First-principles data

At the hybrid DFT (HSE06) level, HfTiVN₃ (P3m1, #156) shows a formation energy of -1.50 eV per atom. According to DFT (r2SCAN), LaYO₃ (P3̄m1, #164) (at a pressure of 2.5 GPa) has a change in volume of -1.846 %.